DFT results

Within PBEsol, SrS3 [P-421m] is found to have a bulk modulus of 46 GPa.